Simulation summary

BaPF7 [P-1] by r2SCAN meta-GGA -> density of states effective mass for electrons 0.63 m₀, effective conduction band density of states (300 K) 1.2e+19 per cm³, energy separation to the next conduction band 0.99 eV, mh 3.7 m₀, valence-band density-of-states effective mass 11 m₀, effective density of states in the valence band at room temperature 9.4e+20 per cm³
NiN8H12O6 [P-3c1] by r²SCAN+rVV10 -> effective hole mass along the crystallographic c axis 22 m₀